Computed values

InGa2Al2P5 (space group R3m)
functional: GGA-PBE
hole effective mass mh* harmonically averaged over directions: 0.295 mₑ